DFT results

* InGaZnO4 quenched into the amorphous state at 3 K ps⁻¹, In atom (bonded to 6 O at 2.09 to 2.63 Å), non-defective cell, melt-quench realization 8: r²SCAN with semicore states (remark: such values missed their lab check, which had only other elements; a learned potential made the glass) quadrupole coupling constant C_Q of ¹¹⁵In -268 MHz
* In-Ga-O in the amorphous phase (In:Ga at. ratio 3:1), In atom (bonded to 6 O; 3.50 Å from the defect) (the lower in coupling of 2 such) at an O vacancy holding two H (charge +2; as one H on metal and a hydroxyl; the missing O was bonded to 1 In and 2 Ga; nearest metals Ga at 1.7 Å, Ga at 2.2 Å, In at 2.4 Å, In at 3.2 Å and Ga at 3.4 Å): LAK on r²SCAN geometries (remark: such values missed their lab check, which had only other elements; a learned potential made the glass; includes a lasting rearrangement of the glass) quadrupole coupling constant C_Q of ¹¹⁵In 240 MHz
* amorphous In-Ga-Zn oxide (In:Ga:Zn = 1:3:2), In atom (bonded to 4 O; to 5 O without the defect; 3.60 Å from the defect) at an O vacancy holding two H (charge +2; as one H on metal and a hydroxyl; the missing O was bonded to 2 Ga and 1 Zn; nearest metals Ga at 1.7 Å, Zn at 1.9 Å, Ga at 2.5 Å, Ga at 3.1 Å and In at 3.5 Å): r2SCAN meta-GGA (remark: such values missed their lab check, which had only other elements; a learned potential made the glass) quadrupole coupling constant C_Q of ¹¹⁵In 318 MHz, EFG tensor asymmetry 0.32
* In-Zn-O in the amorphous phase (In:Zn at. ratio 2:1), In atom (bonded to 6 O; 2.68 Å from the defect) at an O vacancy holding two H (charge +2; as one H on metal and a hydroxyl; the missing O was bonded to 2 In and 2 Zn; nearest metals In at 2.0 Å, Zn at 2.1 Å, In at 2.7 Å, Zn at 3.3 Å and Zn at 3.4 Å): HSE06 on r²SCAN geometries (remark: such values missed their lab check, which had only other elements; a learned potential made the glass) quadrupole coupling constant C_Q of ¹¹⁵In -140 MHz
* In2O3 in the amorphous state, In atom (bonded to 5 O and 1 H; to 6 O without the defect; 2.32 Å from the defect) at an O vacancy holding one H (charge +1; as H on metal; the missing O was bonded to 4 In; nearest metals In at 1.9 Å, In at 2.2 Å, In at 2.3 Å, In at 2.5 Å and In at 3.7 Å): r2SCAN meta-GGA (remark: such values missed their lab check, which had only other elements; a learned potential made the glass) quadrupole coupling constant C_Q of ¹¹⁵In 277 MHz, EFG tensor asymmetry 0.22
* amorphous phase of In-Ga-Zn-O with 4:1:1 cation stoichiometry, In atom (bonded to 6 O; 3.27 Å from the defect) at interstitial H (charge -1; as H on metal; nearest metals In at 1.8 Å, In at 1.9 Å, Zn at 3.1 Å, In at 3.3 Å and Ga at 3.3 Å): LAK on r²SCAN geometries (remark: such values missed their lab check, which had only other elements; a learned potential made the glass; usually not the lowest form at this charge) quadrupole coupling constant C_Q of ¹¹⁵In -115 MHz
* amorphous In-Ga-Zn oxide (In:Ga:Zn = 2:1:2), In atom (bonded to 5 O; 3.47 Å from the defect) at an O vacancy (charge +2; the missing O was bonded to 2 In, 1 Ga and 1 Zn; nearest metals Zn at 2.0 Å, Ga at 2.4 Å, In at 2.4 Å, In at 2.4 Å and Zn at 3.2 Å): HSE06 on r²SCAN geometries (remark: such values missed their lab check, which had only other elements; a learned potential made the glass; includes a lasting rearrangement of the glass) quadrupole coupling constant C_Q of ¹¹⁵In 417 MHz
* amorphous phase of In-Ga-Zn-O with 10:1:1 cation stoichiometry, In atom (bonded to 6 O; 2.97 Å from the defect) at an O vacancy holding two H (charge 0; as two H on metals; the missing O was bonded to 4 In; nearest metals In at 2.1 Å, In at 2.2 Å, In at 2.3 Å, In at 2.3 Å and In at 3.4 Å): HSE06 on r²SCAN geometries (remark: such values missed their lab check, which had only other elements; a learned potential made the glass) quadrupole coupling constant C_Q of ¹¹⁵In -190 MHz
* In-Zn-O in the amorphous phase (In:Zn at. ratio 5:1), In atom (bonded to 6 O; 3.09 Å from the defect) at interstitial H (charge +1; as a hydroxyl; nearest metals In at 2.5 Å, In at 2.7 Å, In at 2.8 Å, In at 2.8 Å and In at 2.9 Å): LAK on r²SCAN geometries (remark: such values missed their lab check, which had only other elements; a learned potential made the glass) quadrupole coupling constant C_Q of ¹¹⁵In -176 MHz
* amorphous In-Ga-Zn oxide (In:Ga:Zn = 4:2:3), In atom (bonded to 5 O; 2.49 Å from the defect) at an O vacancy (charge 0; the missing O was bonded to 2 In and 2 Ga; nearest metals Ga at 1.5 Å, Ga at 1.9 Å, In at 2.4 Å, In at 2.5 Å and Zn at 3.5 Å): LAK on r²SCAN geometries (remark: such values missed their lab check, which had only other elements; a learned potential made the glass; it may ionize in a larger cell; the sign means little, as η is near 1) quadrupole coupling constant C_Q of ¹¹⁵In 99 MHz
* amorphous phase of In-Ga-Zn-O with 1:1:2 cation stoichiometry, In atom (with a share of the trapped electrons; neighbours O at 2.16, 2.17, 2.19, 2.20 and 2.61 Å; nearest metal In at 2.96 Å; 3.96 Å from the defect) at an O vacancy holding one H (charge -1; as H on metal; the missing O was bonded to 1 In, 1 Ga and 2 Zn; nearest metals Zn at 1.9 Å, Zn at 1.9 Å, In at 2.5 Å, Ga at 2.9 Å and In at 3.4 Å): r2SCAN meta-GGA (remark: such values missed their lab check, which had only other elements; a learned potential made the glass; it may ionize in a larger cell; metals trap two of the electrons, and in HSE06 such forms are almost never as stable as charge +1; includes a lasting rearrangement of the glass) quadrupole coupling constant C_Q of ¹¹⁵In 147 MHz, EFG tensor asymmetry 0.48
* amorphous phase of In-Ga-Zn-O with 1:2:1 cation stoichiometry, In atom (bonded to 5 O and 1 H; to 5 O without the defect; 1.90 Å from the defect) at interstitial H (charge -1; as H on metal; nearest metals Zn at 1.8 Å, In at 1.9 Å, Zn at 2.8 Å, Ga at 3.0 Å and Zn at 3.2 Å): LAK on r²SCAN geometries (remark: such values missed their lab check, which had only other elements; a learned potential made the glass; usually not the lowest form at this charge; includes a lasting rearrangement of the glass) quadrupole coupling constant C_Q of ¹¹⁵In -201 MHz
* amorphous phase of In-Ga-Zn-O with 2:1:1 cation stoichiometry, In atom (bonded to 6 O at 2.08 to 2.24 Å), non-defective cell, melt-quench realization 1: r2SCAN meta-GGA (remark: such values missed their lab check, which had only other elements; a learned potential made the glass) quadrupole coupling constant C_Q of ¹¹⁵In 204 MHz, EFG tensor asymmetry 0.88
* amorphous phase of In-Ga-Zn-O with 1:1:4 cation stoichiometry, In atom (with a share of the trapped electrons; neighbours O at 2.10, 2.33 and 2.34 Å; nearest metal Zn at 3.21 Å; 2.38 Å from the defect) at interstitial H (charge -1; as a hydroxyl; nearest metals In at 2.4 Å, Zn at 2.5 Å, In at 2.6 Å, Zn at 2.6 Å and Ga at 3.5 Å): r2SCAN meta-GGA (remark: such values missed their lab check, which had only other elements; a learned potential made the glass; it may ionize in a larger cell; metals trap two of the electrons, and in HSE06 such forms are almost never as stable as charge +1) quadrupole coupling constant C_Q of ¹¹⁵In -303 MHz, EFG tensor asymmetry 0.65
* amorphous In-Ga-Zn oxide (In:Ga:Zn = 3:1:2), In atom (bonded to 5 O at 2.06 to 2.23 Å), defect-free, quenched sample 3: r²SCAN with semicore states (remark: such values missed their lab check, which had only other elements; a learned potential made the glass) quadrupole coupling constant C_Q of ¹¹⁵In 211 MHz
* amorphous phase of In-Ga-Zn-O with 2:1:3 cation stoichiometry, In atom (bonded to 6 O at 2.07 to 2.36 Å), non-defective cell, melt-quench realization 1: r2SCAN meta-GGA (remark: such values missed their lab check, which had only other elements; a learned potential made the glass) quadrupole coupling constant C_Q of ¹¹⁵In -221 MHz, EFG tensor asymmetry 0.38
* In-Zn-O in the amorphous phase (In:Zn at. ratio 1:1), In atom (bonded to 5 O; 2.63 Å from the defect) at interstitial H (charge +1; as a hydroxyl; nearest metals In at 2.3 Å, Zn at 2.5 Å, In at 2.6 Å, In at 2.6 Å and In at 2.9 Å): LAK on r²SCAN geometries (remark: such values missed their lab check, which had only other elements; a learned potential made the glass) quadrupole coupling constant C_Q of ¹¹⁵In 254 MHz
* amorphous phase of In-Ga-Zn-O with 3:1:1 cation stoichiometry, In atom (bonded to 5 O and 1 H; to 5 O without the defect; 1.94 Å from the defect) at interstitial H (charge -1; as H on metal; nearest metals Zn at 1.7 Å, In at 1.9 Å, Zn at 2.5 Å, Ga at 3.0 Å and In at 3.1 Å): LAK on r²SCAN geometries (remark: such values missed their lab check, which had only other elements; a learned potential made the glass; usually not the lowest form at this charge) quadrupole coupling constant C_Q of ¹¹⁵In 127 MHz
* In-Ga-O in the amorphous phase (In:Ga at. ratio 1:1), In atom (bonded to 6 O; 3.15 Å from the defect) at interstitial H (charge -1; as a hydroxyl; nearest metals Ga at 2.4 Å, In at 2.6 Å, Ga at 2.9 Å, Ga at 3.0 Å and Ga at 3.1 Å): LAK on r²SCAN geometries (remark: such values missed their lab check, which had only other elements; a learned potential made the glass; metals trap two of the electrons, and in HSE06 such forms are almost never as stable as charge +1; includes a lasting rearrangement of the glass; the sign means little, as η is near 1) quadrupole coupling constant C_Q of ¹¹⁵In -121 MHz
* amorphous phase of In-Ga-Zn-O with 5:1:3 cation stoichiometry, In atom (bonded to 6 O at 2.11 to 2.35 Å), non-defective cell, melt-quench realization 2: r²SCAN with semicore states (remark: such values missed their lab check, which had only other elements; a learned potential made the glass; the sign means little, as η is near 1) quadrupole coupling constant C_Q of ¹¹⁵In 140 MHz